{"formula": "SrBi2O4 (strontium bismuth oxide)", "sg": "C2", "xc": "optB86b-vdW", "density [g/cm³]": 7.27, "experiment": "SrBi2O4 (C2/m): density 7.392 g/cm³ (from XRD lattice parameters)"}
{"formula": "TiGeRuO6", "sg": "Pc", "xc": "r2SCAN meta-GGA", "density [g/cm³]": 5.80, "formation energy ΔEcp relative to the most competing phases [meV/atom]": 18, "cohesive energy Ec [eV per atom]": 5.64}
{"formula": "Sc9B (scandium boride)", "sg": "P-6m2", "xc": "r2SCAN meta-GGA", "density [g/cm³]": 3.06, "formation energy ΔEcp relative to the most competing phases [meV/atom]": 9, "cohesive energy Ec [eV per atom]": 4.37, "electronic density of states at the Fermi level N(EF) [per eV per atom]": 0.75}
{"formula": "NiPd8Be7 intermetallic", "sg": "Pm-3m", "xc": "r2SCAN meta-GGA", "density [g/cm³]": 8.89, "cohesive energy Ec [eV per atom]": 4.49, "electronic density of states at the Fermi level N(EF) [per eV per atom]": 0.313}
{"formula": "CrV2O7 (chromium vanadium oxide)", "sg": "C2/c", "xc": "r2SCAN meta-GGA", "density [g/cm³]": 4.46, "formation energy ΔEcp relative to the most competing phases [meV/atom]": 60, "cohesive energy Ec [eV per atom]": 5.61, "electronic density of states at the Fermi level N(EF) [per eV per atom]": 0.08}
{"formula": "CaIrO4", "sg": "C2/c", "xc": "r2SCAN meta-GGA", "density [g/cm³]": 6.95, "formation energy ΔEcp relative to the most competing phases [meV/atom]": 88, "cohesive energy Ec [eV per atom]": 4.99}
{"formula": "Lu2Co15Ru2 intermetallic", "sg": "R-3m", "xc": "r2SCAN meta-GGA", "density [g/cm³]": 9.88, "formation energy ΔEcp relative to the most competing phases [meV/atom]": 29, "cohesive energy Ec [eV per atom]": 4.92, "electronic density of states at the Fermi level N(EF) [per eV per atom]": 0.66}
{"formula": "Mn5PtAs2 (manganese platinum arsenide)", "sg": "P4/nmm", "xc": "r2SCAN+rVV10", "density [g/cm³]": 8.28, "formation energy ΔEcp relative to the most competing phases [meV/atom]": 20, "cohesive energy Ec [eV per atom]": 4.15, "electronic density of states at the Fermi level N(EF) [per eV per atom]": 0.36}